Calculated properties

Task: estimate the DFT-LDA result for orthorhombic Pca2_1 HfO2:Y (6.25% of cation sites) with compensating vacancies on 1.56% and additional uncompensated vacancies on 3.12% of the O sites (stress-free, one quasi-random Hf30Y2O61 cell, uniform polarization reversal with oxygen crossing the cation planes, through Pbcm) (remark: not checked against measurements; an electronic state is unsure).
Answer: switching barrier 149.0 meV per formula unit, energy of the reversed state relative to the start, with the dopants left in place 18.3 meV per formula unit and spontaneous polarization (half the charge switched along c) 65.7 μC/cm²

Q: What does HSE06 on r2SCAN geometries give for an In atom (bonded to 6 O; 3.82 Å from the defect) at an O vacancy (charge +2; the missing O was bonded to 1 In and 2 Ga; nearest metals Ga at 2.0 Å, Ga at 2.1 Å, In at 2.2 Å, Ga at 3.2 Å and In at 3.2 Å) in amorphous In-Ga oxide (In:Ga = 3:1) (remark: such values missed their lab check, which had only other elements; a learned potential made the glass)?
A: The quadrupole coupling C_Q of ¹¹⁵In is 235 MHz.

Q: What does PBE0-D3(BJ) give for gaseous Cu(allyl)?
A: The dipole moment is 2.16 D, the HOMO energy is -5.78 eV, the theoretical HOMO-LUMO gap is 3.81 eV, the zero-point energy is 181.5 kJ/mol, the standard entropy at 298 K is 314 J/(mol K) and the harmonic wavenumber of the strongest infrared band is 903 cm-1.

Task: estimate the harmonic transition-state theory on r2SCAN+rVV10//rev-vdW-DF2 result for the dissociation of SiIN(C(CH3)(NCH(CH3)2))(CH(CH3)2)* into SiN(C(CH3)(NCH(CH3)2))(CH(CH3)2)* and I* on the Si-terminated CoSi2(111) surface (remark: the same calculation in rev-vdW-DF2 missed its lab check on barriers).
Answer: log10 of the forward rate constant in s⁻¹ (200 °C) 4.4, log10 of the forward rate constant in s⁻¹ (300 °C) 5.9, log10 of the forward rate constant in s⁻¹ (400 °C) 7.0 and log10 of the backward rate constant in s⁻¹ (300 °C, per site at unit coverages) -2.1

Task: estimate the HSE06-D3(BJ)//r2SCAN+rVV10 result for the reaction Ru(tmm)(CO)3 → RuC7H6O3(NH2)* (in which the surface's Si-N bond parts, with what it took from the surface in brackets; Ru(tmm)(CO)3 = tricarbonyl(trimethylenemethane)ruthenium) on amorphous Si3N4 film surface with NH2 and NH site densities of 4.3 and 4.3 nm⁻², respectively (1.16 nm² cell) (remark: not checked against measurements; its edge-sharing tetrahedra may be unusually reactive; one patch of a glass that a learned potential made; the slab has a lower form).
Answer: reaction energy (from the separated reactants to the adsorbed products) -0.72 eV

Task: estimate the LDA on r2SCAN+rVV10 geometries result for C2/m β-Ga2O3 as a free-standing (-201) film of 6 cation layers (indexed on a 12.2 × 3.0 × 5.8 Å cell, 2×1 cell, with 2 × (O replaced by 2 F) on each face per 45 Å² cell) (remark: not checked against measurements).
Answer: surface energy (mean of both faces, relative to the crystal and free HF and H2O at 0 K) -0.17 J/m², energy relative to the bulk β (C2/m) phase and free HF and H2O at 0 K -38.9 meV per cation, energy change from the bare film (per O replaced by 2 F, taking up HF and giving off H2O, negative if favorable) -1.738 eV and magnitude of the difference between its faces' vacuum levels 0.00 eV

Task: estimate the transition-state theory on HSE06-D3(BJ)//r2SCAN+rVV10 result for the reaction MoOF4 → MoOF3* + F* at a full inhibitor layer of (dimethylamino)trimethylsilane (bound by SiMe3(NMe2) + H* → SiC3H9* + C2H7N; 2.7 per nm²) on amorphous Al2O3 with 7.2 OH per nm² (1.11 nm² cell, gas at 10 Pa) (remark: not checked against measurements; from a constrained structure, not a true saddle; one patch of a glass that a learned potential made; the product can fall back, so it assumes a further step that takes 1 s; the slab has a lower form; with estimated vibrations).
Answer: log10 of the net rate per site in s⁻¹, ignoring competing reactions (250 °C) -13.6, log10 of the net rate per site in s⁻¹, ignoring competing reactions (400 °C) -13.8 and log10 of the net rate per site in s⁻¹, ignoring competing reactions (550 °C) -13.8

Task: estimate the HSE06 on r2SCAN geometries result for an O vacancy holding one H (charge 0; as H on metal; the missing O was bonded to 2 Ga and 1 Zn; nearest metals In at 1.9 Å, Zn at 2.2 Å, Ga at 2.7 Å, In at 3.0 Å and Ga at 3.1 Å) in a-InGaZnO (In:Ga:Zn = 1:1:2) (remark: not checked against measurements; a learned potential made the glass; it may ionize in a larger cell; this form is never the stable one in HSE06).
Answer: standard deviation of the whole ESR pattern from In, Ga and H hyperfine splittings 449.7 mT, standard deviation of the whole ESR pattern from In, Ga and H hyperfine splittings (without the nucleus that adds most) 7.1 mT and participation ratio of the spin (as a share of a cell of about 160 atoms) 0.034

Q: What does PBEsol ΔSCF on r2SCAN geometries give for the F(i)-O(i) complex in diamond-cubic Ge (at the measured lattice, charge +1, atom: F with 2 Ge at 1.88 to 1.99 Å, part of the defect) (remark: such values missed their lab check, which had only other elements; one k-point can split like atoms by about 0.3 eV)?
A: The core-level F 1s binding-energy shift (relative to interstitial F at charge -1) is 3.43 eV.

Q: What does HSE give for the point defect Fe(i) in wurtzite ZnO (No. 186) (remark: this charge state isn't settled)?
A: The distance from the Fe atom to its nearest neighbour, O (charge +3) is 1.83 Å and the distance from the Fe atom to its nearest neighbour, O (charge +2) is 1.87 Å.

Q: What does r2SCAN+rVV10//rev-vdW-DF2 give for adsorbed Si(CH3)(OC(CH3)(CHC(CH3)(O))) on molybdenum (110) (remark: the same calculation in rev-vdW-DF2 missed its lab check)?
A: The formation energy (against CH4(g), SiH4(g), H2O(g) and H2(g)) is 2.00 eV.

Q: What does PBE0-D3(BJ)//ωB97X-D3(BJ) give for gaseous Rh(O)H (name: hydridooxorhodium) (remark: not checked against measurements)?
A: The vertical ionization energy is 9.23 eV, the adiabatic ionization energy is 9.06 eV and the vertical electron affinity is 1.58 eV.

Q: What does harmonic transition-state theory on r2SCAN+rVV10//rev-vdW-DF2 give for hydrogen loss from adsorbed CH2NH (CH2NH* → CHNH* + H*) on the Mo/Si-terminated (110) slab of tetragonal MoSi2 (remark: the same calculation in rev-vdW-DF2 missed its lab check on barriers)?
A: The log10 of the forward rate constant in s⁻¹ (200 °C) is 6.9, the log10 of the forward rate constant in s⁻¹ (300 °C) is 8.0, the log10 of the forward rate constant in s⁻¹ (400 °C) is 8.9, the log10 of the backward rate constant in s⁻¹ (300 °C, per site at unit coverages) is 6.6 and the log10 of the reaction probability per collision from the gas (300 °C) is 0.0.

Q: What does CCSD(T)//ωB97X-D3(BJ) give for the electron-induced dipolar dissociation of gaseous SiF2Br2 into F⁻ and SiFBr2⁺ (remark: not checked against measurements)?
A: The thermochemical threshold energy at 0 K is 11.22 eV.

Q: What does PBE0-D3(BJ)//ωB97X-D3(BJ) give for the splitting of a free RhCl(CO)3 molecule into neutral Rh(CO)3 and Cl fragments (remark: not checked against measurements)?
A: The bond dissociation energy at 0 K is 3.61 eV.

Q: What does RPBE//rev-vdW-DF2 give for scission of surface-bound Ti(HI)NI2 into surface-bound TiNI2 and HI on the N/Ti termination of TiN(100) (remark: a bond is so stretched that an adsorbate may be little more than its pieces)?
A: The activation barrier from the adsorbed reactant is 0.20 eV.

Q: What does r2SCAN+rVV10 give for the reaction [C6H5N]H* + Hf(NEtMe)4 → [C6H5N]Hf(NEtMe)3* + HNEtMe (Hf(NEtMe)4 = tetrakis(ethylmethylamido)hafnium) at a full inhibitor layer of aniline (bound by aniline → C6H6N* + ½ H2; 1.9 per nm²) on bare ruthenium(0001) (1.57 nm² cell)?
A: The Bader charge of the reacting H atom at the transition state is 0.45 e and the Bader charge of the reacting Hf atom at the transition state is 2.44 e.

Q: What does HSE06 (relaxed in HSE06) give for fluorine substituting for oxygen in amorphous gallium zinc oxide with Ga:Zn = 1:5 (at an O site originally bonded to Ga at 1.80 Å, Ga at 1.82 Å, Zn at 1.96 Å, Fermi level at the conduction band minimum, against ½F2 and ½O2) (remark: a learned potential made the glass; not checked against measurements; one site in one model; the ion has left its site, so it's more like an interstitial near a neutral vacancy)?
A: The formation energy (charge -1) is 0.42 eV.

Task: estimate the harmonic transition-state theory on RPBE//rev-vdW-DF2 result for scission of surface-bound CCNC into surface-bound C2 and CN on the Al/Co termination of CoAl(110).
Answer: log10 of the forward rate constant in s⁻¹ (200 °C) 3.4, log10 of the forward rate constant in s⁻¹ (300 °C) 5.0 and log10 of the forward rate constant in s⁻¹ (400 °C) 6.1

Q: What does harmonic transition-state theory on r2SCAN+rVV10//rev-vdW-DF2 give for the reaction Cu(Cp)* → Cu* + (Cp)* on Al-terminated θ-CuAl2(001) (remark: the same calculation in rev-vdW-DF2 missed its lab check on barriers; the surface itself rearranges; the saddle has no imaginary mode on a rigid slab)?
A: The log10 of the backward rate constant in s⁻¹ (300 °C, per site at unit coverages) is 9.7.

Task: estimate the r2SCAN+rVV10 result for one Ne atom in non-crystalline HfO2 (remark: not checked against measurements; a learned potential made the glass; in some cells a structure isn't fully relaxed).
Answer: solution energy at the lowest site (from the free gas, negative if bound, median over 5 cells) 0.35 eV and solution energy at the lowest site with zero-point energy (from the free gas, negative if bound, median over 5 cells) 0.39 eV

Q: What does r2SCAN+rVV10 give for OsCp2 adsorbed on α-cristobalite SiO2(101) with 4.9 single silanols per nm² (coverage 0.61 per nm², intact)?
A: The shortest nonbonded distance from adsorbate Os to surface H is 2.58 Å and the largest change in Os-C bond length on adsorption is 0.020 Å.

Q: What does scalar-relativistic r2SCAN give for the Co–Mo pair (neutral atoms, isolated) (lowest electronic state found, the interaction energy over the bare nuclei's repulsion) (remark: not checked against measurements; r2SCAN's free Co atom has a configuration that isn't the lowest in CCSD(T))?
A: The screening function (1.5 Å apart) is 0.000477, the screening function (1.6 Å apart) is 0.000225, the screening function (1.8 Å apart) is -1.06e-05 and the screening function (2 Å apart) is -0.000114.

Q: What does r2SCAN + defect scattering theory give for off-center P on Ta's site in TaSi2 (No. 180) (remark: not checked against measurements)?
A: The residual resistivity in the dilute limit (averaged over directions) is 57.2 μΩ cm per at.%, the residual resistivity in the dilute limit (along a) is 73.0 μΩ cm per at.% and the residual resistivity in the dilute limit (along c) is 25.4 μΩ cm per at.%.

Task: estimate the GGA-PBEsol result for CaPtIn (No. 62) (r2SCAN structure, axes b < a < c).
Answer: mean Fermi velocity 6.26 ×10⁵ m/s

Q: What does r²SCAN give for a Ga atom (bonded to 5 O; to 4 O without the defect; 3.85 Å from the defect) at interstitial H (charge +1; as a hydroxyl; nearest metals Ga at 2.3 Å, In at 2.4 Å, Ga at 2.5 Å, Ga at 2.8 Å and In at 3.0 Å) in a-InGaZnO (In:Ga:Zn = 2:1:1) (remark: not checked against measurements; a learned potential made the glass; without the cell's charged background, about 0.2 eV higher per unit of positive charge; with the core hole its sign may differ)?
A: The initial-state Ga 1s binding-energy shift (relative to its element's mean in the defect-free film) is -0.15 eV and the initial-state Ga 1s binding-energy shift (relative to the same atom without the defect) is -0.22 eV.

Task: estimate the GGA-PBEsol result for LiPd2Tl (No. 139) (r2SCAN structure).
Answer: product ρλ of resistivity and mean free path (constant mean free path, along a) 17.6 ×10⁻¹⁶ Ω m², product ρλ of resistivity and mean free path (constant mean free path, along c) 7.71 ×10⁻¹⁶ Ω m² and product ρλ of resistivity and mean free path (constant mean free path, from the conductivity's mean over directions) 12.3 ×10⁻¹⁶ Ω m²

Q: What does ωB97X-D3(BJ) give for gaseous SiCpCl2 (name: dichloro(cyclopentadienyl)silicon)?
A: The zero-point energy is 2.393 eV.

Q: What does PBEsol on r2SCAN+rVV10 geometries give for tetragonal-phase (P4mm) BaTiO3(001) with RuO2-terminated SrRuO3(001) top and bottom contacts shorted together (17 cation planes thick, ending in BaO, at -1% biaxial strain, cubic perovskite SrRuO3 strained to fit the film, abrupt single-domain model) (remark: the same calculation in r2SCAN+rVV10 missed its lab check; sensitive to spin; a band edge is near the Fermi level in r2SCAN+rVV10, so carriers may spill into the film; includes any change in the interface's bonding)?
A: The change in the electron barrier on polarization switching (pointing away from the electrode minus toward it) is 0.88 eV.

Task: estimate the r2SCAN-D4//ωB97X-D3(BJ) result for the gas-phase dissociative electron attachment e⁻ + ZnEt(OMe) → Zn(OMe) + C2H5⁻ (remark: not checked against measurements).
Answer: thermochemical threshold energy at 0 K 3.14 eV

Task: estimate the scalar-relativistic MP2 result for the In–W pair (neutral atoms, isolated) (lowest electronic state found, head-on collision, by centre-of-mass energy) (remark: not checked against measurements; lacks spin-orbit coupling, which matters here).
Answer: distance of closest approach (at 1 eV) 2.158 Å, distance of closest approach (at 3 eV) 2.013 Å, distance of closest approach (at 30 eV) 1.526 Å and distance of closest approach (at 100 eV) 1.234 Å

Q: What does PBE0-D3(BJ)//ωB97X-D3(BJ) give for gaseous As(OEt)3 (name: triethoxyarsine) (remark: not checked against measurements)?
A: The vertical ionization energy is 9.12 eV and the adiabatic ionization energy is 8.52 eV.